Computed values

amorphous HfO2 on amorphous InGaZnO4, In atom (bonded to 5 O at 2.09 to 2.21 Å; 2.5 Å from the defect's centre; 3.7 Å into the amorphous InGaZnO4 from the interface) at interstitial H (charge +1; 5.8 Å into the amorphous InGaZnO4 from the interface) in a stack
functional: PBEsol ΔSCF on HSE06 geometries
remark: atoms' shifts narrowly missed their lab check; one small model of the interface; includes a wider rearrangement of the stack
ΔBE(In 3d) vs. the interior mean of defect-free amorphous InGaZnO<sub>4</sub>: 0.36 eV
indium 3d chemical shift excluding final-state screening, referred to the average photoemission line inside the amorphous InGaZnO<sub>4</sub> film without the defect: 0.34 eV
final-state shift ΔE<sub>FS</sub>(In 3d) vs. the mean line inside a-InGaZnO<sub>4</sub> without the defect: 0.02 eV

amorphous phase of In-Ga-Zn-O with 3:2:1 cation stoichiometry, In atom (neighbours O at 2.01, 2.05, 2.08 and 2.11 Å; nearest metal Ga at 3.21 Å; 2.72 Å from the defect) at an O vacancy (charge +2; the missing O was bonded to 4 In; nearest metals In at 2.4 Å, In at 2.6 Å, In at 2.6 Å, In at 2.7 Å and Ga at 3.8 Å)
functional: r2SCAN ΔSCF
remark: not checked against measurements; a learned potential made the glass; without the cell's charged background, about 0.2 eV higher per unit of positive charge
ΔBE(In 3d) relative to the In mean in the defect-free film: 0.68 eV

amorphous phase of In-Ga-Zn-O with 4:1:1 cation stoichiometry, In atom (with a share of the trapped electrons; neighbours O at 2.11, 2.15, 2.17 and 2.31 Å; nearest metal In at 2.97 Å; 2.84 Å from the defect) at interstitial H (charge -1; as a hydroxyl; nearest metals In at 2.4 Å, Zn at 2.6 Å, In at 2.8 Å, In at 2.8 Å and In at 3.1 Å)
functional: HSE06 ΔSCF on r2SCAN geometries
remark: not checked against measurements; a learned potential made the glass; metals trap two of the electrons, and in HSE06 such forms are almost never as stable as charge +1; includes a lasting rearrangement of the glass; without the cell's charged background, about 0.2 eV higher per unit of positive charge
ΔBE(In 3d) relative to the In mean in the defect-free film: -0.42 eV

amorphous phase of In-Ga-Zn-O with 3:1:2 cation stoichiometry, In atom (neighbours O at 2.08, 2.16, 2.16 and 2.29 Å; H at 1.79 Å; nearest metal In at 2.99 Å; 1.79 Å from the defect) at interstitial H (charge -1; as H on metal; nearest metals In at 1.8 Å, In at 2.1 Å, Zn at 2.6 Å, Ga at 3.1 Å and In at 3.2 Å)
functional: LAK ΔSCF on r2SCAN geometries
remark: not checked against measurements; a learned potential made the glass; usually not the lowest form at this charge; without the cell's charged background, about 0.2 eV higher per unit of positive charge
ΔBE(In 3d) relative to the In mean in the defect-free film: 0.08 eV

amorphous InGaO_x (In/Ga = 3/1), In atom (with a share of the trapped electrons; neighbours O at 2.07, 2.09, 2.09 and 2.31 Å; nearest metal Ga at 2.79 Å; 1.86 Å from the defect) at an O vacancy (charge 0; the missing O was bonded to 3 In and 1 Ga; nearest metals Ga at 1.6 Å, In at 1.9 Å, In at 2.4 Å, In at 2.5 Å and In at 3.7 Å)
functional: LAK ΔSCF on r2SCAN geometries
remark: not checked against measurements; a learned potential made the glass
ΔBE(In 3d) relative to the In mean in the defect-free film: -0.33 eV

low-density amorphous InGaZnO<sub>4</sub> (4.75 g/cm³), In atom (neighbours O at 2.05, 2.10, 2.12, 2.13 and 2.19 Å; nearest metal Ga at 2.84 Å), pristine, quenched model 1
functional: r2SCAN ΔSCF
remark: not checked against measurements; a learned potential made the glass
ΔBE(In 3d) relative to the In mean in the defect-free film: -0.05 eV

amorphous InGaO_x (In/Ga = 2/1), In atom (with a share of the trapped electrons; neighbours O at 2.15, 2.23, 2.24, 2.27 and 2.31 Å; nearest metal In at 2.79 Å; 1.99 Å from the defect) at an O vacancy (charge 0; the missing O was bonded to 3 In and 1 Ga; nearest metals In at 1.7 Å, In at 2.0 Å, Ga at 2.2 Å, In at 2.7 Å and Ga at 3.3 Å)
functional: LAK ΔSCF on r2SCAN geometries
remark: not checked against measurements; a learned potential made the glass; includes a lasting rearrangement of the glass
ΔBE(In 3d) relative to the In mean in the defect-free film: -0.01 eV

amorphous InGaO_x (In/Ga = 1/2), In atom (with a share of the trapped electrons; neighbours O at 2.32, 2.33, 2.38, 2.43 and 2.61 Å; nearest metal In at 3.11 Å; 3.54 Å from the defect) at interstitial H (charge -1; as a hydroxyl; nearest metals Ga at 2.5 Å, In at 2.6 Å, Ga at 2.7 Å, In at 2.7 Å and In at 3.5 Å)
functional: LAK ΔSCF on r2SCAN geometries
remark: not checked against measurements; a learned potential made the glass; metals trap two of the electrons, and in HSE06 such forms are almost never as stable as charge +1; includes a lasting rearrangement of the glass; without the cell's charged background, about 0.2 eV higher per unit of positive charge
ΔBE(In 3d) relative to the In mean in the defect-free film: -0.28 eV

amorphous phase of In-Ga-Zn-O with 1:3:2 cation stoichiometry, In atom (with a share of the trapped electrons; neighbours O at 2.07, 2.11, 2.14 and 2.50 Å; nearest metal Ga at 2.78 Å; 1.57 Å from the defect) at an O vacancy (charge 0; the missing O was bonded to 2 In and 1 Ga; nearest metals In at 1.6 Å, Ga at 1.9 Å, In at 2.0 Å, Ga at 3.2 Å and Ga at 3.2 Å)
functional: r2SCAN ΔSCF
remark: not checked against measurements; a learned potential made the glass
ΔBE(In 3d) relative to the In mean in the defect-free film: -0.20 eV

amorphous phase of In-Ga-Zn-O with 2:1:2 cation stoichiometry, In atom (with a share of the trapped electrons; neighbours O at 2.17, 2.24, 2.24 and 2.30 Å; nearest metal Zn at 2.71 Å; 3.9 Å from the defect) at interstitial H (charge -1; as a hydroxyl; nearest metals In at 2.6 Å, Zn at 2.7 Å, In at 2.7 Å, In at 2.7 Å and In at 2.8 Å)
functional: r2SCAN ΔSCF
remark: not checked against measurements; a learned potential made the glass; it may ionize in a larger cell; metals trap two of the electrons, and in HSE06 such forms are almost never as stable as charge +1; includes a lasting rearrangement of the glass; without the cell's charged background, about 0.2 eV higher per unit of positive charge
ΔBE(In 3d) relative to the In mean in the defect-free film: -0.85 eV

indium phosphide, P<sub>In</sub> center, charge +2, atom: In with 4 P at 2.54 to 2.68 Å, 4.1 Å from the defect
functional: HSE06 ΔSCF on r2SCAN geometries
remark: such values missed their lab check, which had only other elements; one k-point can split like atoms by about 0.3 eV
In 3d core-level binding energy shift from the defect-free crystal: 0.59 eV

amorphous phase of In-Ga-Zn-O with 4:2:3 cation stoichiometry, In atom (neighbours O at 2.07, 2.09, 2.16 and 2.39 Å; H at 1.82 Å; nearest metal Zn at 3.03 Å; 1.82 Å from the defect) at interstitial H (charge -1; as H on metal; nearest metals In at 1.8 Å, Ga at 2.3 Å, Ga at 2.7 Å, Zn at 2.8 Å and Zn at 3.0 Å)
functional: r2SCAN ΔSCF
remark: not checked against measurements; a learned potential made the glass; usually not the lowest form at this charge; without the cell's charged background, about 0.2 eV higher per unit of positive charge
ΔBE(In 3d) relative to the In mean in the defect-free film: -0.21 eV

CuAu-I ordered In<sub>0.5</sub>Ga<sub>0.5</sub>As [P-4m2], V<sub>Ga</sub>-V<sub>As</sub> pair, In and Ga in alternate (001) planes (the real alloy is mostly random), charge -2, atom: In with 3 As at 2.69 to 2.76 Å and 1 In at 3.02 Å, 2.1 Å from the defect
functional: r2SCAN ΔSCF
remark: such values missed their lab check, which had only other elements; one k-point can split like atoms by about 0.3 eV
In 3d core-level binding energy shift from the defect-free crystal: -0.41 eV
In 3d initial-state CLS vs. defect-free bulk: -0.31 eV
final-state contribution to the In 3d core-level shift relative to the perfect crystal: -0.10 eV

amorphous phase of In-Ga-Zn-O with 2:1:3 cation stoichiometry, In atom (with a share of the trapped electrons; neighbours O at 2.09, 2.16, 2.29 and 2.58 Å; nearest metal In at 2.76 Å; 2.74 Å from the defect) at an O vacancy holding one H (charge -1; as H on metal; the missing O was bonded to 1 In and 2 Zn; nearest metals Zn at 1.9 Å, Zn at 2.2 Å, In at 2.4 Å, In at 2.8 Å and Zn at 3.1 Å)
functional: HSE06 ΔSCF on r2SCAN geometries
remark: not checked against measurements; a learned potential made the glass; it may ionize in a larger cell; metals trap two of the electrons, and in HSE06 such forms are almost never as stable as charge +1; without the cell's charged background, about 0.2 eV higher per unit of positive charge
ΔBE(In 3d) relative to the In mean in the defect-free film: -0.28 eV

amorphous InGaO_x (In/Ga = 1/1), In atom (neighbours O at 2.03, 2.07, 2.09, 2.16 and 2.25 Å; nearest metal In at 3.15 Å; 2.83 Å from the defect) at interstitial H (charge +1; as a hydroxyl; nearest metals In at 2.6 Å, Ga at 2.8 Å, In at 2.8 Å, Ga at 3.0 Å and Ga at 3.0 Å)
functional: HSE06 ΔSCF on r2SCAN geometries
remark: not checked against measurements; a learned potential made the glass; without the cell's charged background, about 0.2 eV higher per unit of positive charge
ΔBE(In 3d) relative to the In mean in the defect-free film: 0.46 eV

amorphous phase of In-Ga-Zn-O with 2:1:1 cation stoichiometry, In atom (with a share of the trapped electrons; neighbours O at 2.18, 2.27, 2.27, 2.30 and 2.37 Å; nearest metal In at 3.07 Å; 2.76 Å from the defect) at interstitial H (charge -1; as a hydroxyl; nearest metals Ga at 2.5 Å, Ga at 2.6 Å, In at 2.8 Å, Ga at 3.1 Å and Ga at 3.1 Å)
functional: LAK ΔSCF on r2SCAN geometries
remark: not checked against measurements; a learned potential made the glass; it may ionize in a larger cell; metals trap two of the electrons, and in HSE06 such forms are almost never as stable as charge +1; includes a lasting rearrangement of the glass; without the cell's charged background, about 0.2 eV higher per unit of positive charge
ΔBE(In 3d) relative to the In mean in the defect-free film: -0.35 eV

amorphous phase of In-Ga-Zn-O with 3:1:1 cation stoichiometry, In atom (neighbours O at 2.07, 2.07, 2.12, 2.16 and 2.23 Å; nearest metal In at 3.07 Å; 2.5 Å from the defect) at an O vacancy (charge +2; the missing O was bonded to 2 In, 1 Ga and 1 Zn; nearest metals Zn at 2.1 Å, In at 2.5 Å, In at 2.5 Å, Ga at 2.7 Å and In at 3.5 Å)
functional: r2SCAN ΔSCF
remark: not checked against measurements; a learned potential made the glass; includes a lasting rearrangement of the glass; without the cell's charged background, about 0.2 eV higher per unit of positive charge
ΔBE(In 3d) relative to the In mean in the defect-free film: 0.10 eV

amorphous In-Ga-Zn oxide (In:Ga:Zn = 1:2:1), In atom (neighbours O at 2.13, 2.14, 2.18, 2.21, 2.21 and 2.46 Å; nearest metal Zn at 3.22 Å; 2.63 Å from the defect) at interstitial H (charge +1; as a hydroxyl; nearest metals Zn at 2.4 Å, In at 2.6 Å, In at 2.6 Å, Ga at 2.9 Å and Ga at 3.0 Å)
functional: r2SCAN ΔSCF
remark: not checked against measurements; a learned potential made the glass; without the cell's charged background, about 0.2 eV higher per unit of positive charge
ΔBE(In 3d) relative to the In mean in the defect-free film: 0.33 eV

amorphous In<sub>2</sub>O<sub>3</sub> capped with amorphous HfO<sub>2</sub>, In atom (bonded to 4 O at 2.02 to 2.06 Å; 3.6 Å from the defect's centre; 2.7 Å into the amorphous In2O3 from the interface) at an O vacancy with added 2 H (charge +4; 0.3 Å into the amorphous In2O3 from the interface) in a stack
functional: r2SCAN ΔSCF on HSE06 geometries
remark: atoms' shifts narrowly missed their lab check; one small model of the interface; includes a wider rearrangement of the stack; atoms move off their sites; the passivant doesn't stay bonded at the defect
In 3d core-level shift (CLS) referenced to the same atom in the defect-free cell: 0.65 eV

amorphous In2O3, In atom (neighbours O at 2.07, 2.19, 2.25, 2.26 and 2.59 Å; H at 1.84 Å; nearest metal In at 3.23 Å; 1.84 Å from the defect) at an O vacancy holding two H (charge 0; as two H on metals; the missing O was bonded to 4 In; nearest metals In at 2.0 Å, In at 2.1 Å, In at 2.9 Å, In at 3.2 Å and In at 3.6 Å)
functional: LAK ΔSCF on r2SCAN geometries
remark: not checked against measurements; a learned potential made the glass; the structure isn't a minimum in HSE06
ΔBE(In 3d) relative to the In mean in the defect-free film: 0.37 eV

amorphous phase of In-Ga-Zn-O with 1:1:2 cation stoichiometry, In atom (neighbours O at 2.11, 2.15, 2.17, 2.20, 2.32 and 2.32 Å; nearest metal Zn at 3.11 Å), pristine, quenched model 4
functional: LAK ΔSCF on r2SCAN geometries
remark: not checked against measurements; a learned potential made the glass
ΔBE(In 3d) relative to the In mean in the defect-free film: -0.01 eV

amorphous phase of In-Ga-Zn-O with 2:2:1 cation stoichiometry, metal atom (of those within 4 Å) whose 1s level changes most at interstitial H (charge +1)
functional: LAK ΔSCF on r2SCAN geometries
remark: not checked against measurements; a learned potential made the glass; without the cell's charged background, about 0.2 eV higher per unit of positive charge; some sites include a lasting rearrangement of the glass
In 3d CLS (min. of 11 In sites, site BE minus average In BE in the defect-free film): -0.21 eV
shift in In 3d core-electron binding energy (ΔCEBE) from the In average of the film without defects, maximum of 11 indium sites: 0.72 eV
mean shift in In 3d core-electron binding energy (ΔCEBE) across the 7 sites whose first coordination shell is 5 O, measured from the In average in the defect-free film: 0.37 eV
mean shift in In 3d core-electron binding energy (ΔCEBE) across the 4 sites whose first coordination shell is 6 O, measured from the In average in the defect-free film: 0.02 eV
average Zn 2p binding energy shift for 10 sites occupied by Zn, with respect to the Zn average in the defect-free film: 0.11 eV
Zn 2p CLS (min. of 10 Zn sites, site BE minus average Zn BE in the defect-free film): -0.33 eV

amorphous InZnO_x (In/Zn = 1/2), In atom (with a share of the trapped electrons; neighbours O at 2.16, 2.16, 2.16 and 2.25 Å; nearest metal Zn at 2.87 Å; 1.77 Å from the defect) at an O vacancy (charge 0; the missing O was bonded to 2 In and 2 Zn; nearest metals Zn at 1.7 Å, In at 1.8 Å, In at 2.1 Å, Zn at 2.9 Å and Zn at 3.5 Å)
functional: LAK ΔSCF on r2SCAN geometries
remark: not checked against measurements; a learned potential made the glass; it may ionize in a larger cell
ΔBE(In 3d) relative to the In mean in the defect-free film: -0.60 eV

model 2 of an amorphous SiO<sub>2</sub> film on amorphous InGaZnO<sub>4</sub>, In atom (bonded to 5 O at 2.12 to 2.19 Å and 1 F at 2.36 Å; bonded to the added F; 1.8 Å into the amorphous InGaZnO4 from the interface) at an O vacancy with added 2 F (charge 0; 1.5 Å into the amorphous InGaZnO4 from the interface) in a stack
functional: HSE06 ΔSCF
remark: atoms' shifts narrowly missed their lab check; one small model of the interface; includes a wider rearrangement of the stack
In 3d core-level shift (CLS) referenced to the same atom in the defect-free cell: 0.68 eV